DFT results

Q: What does r2SCAN meta-GGA give for Br3 Cl1 Cu4 in #221?
A: The direction-averaged hole mass mh (harmonic mean) is 0.675 m_e.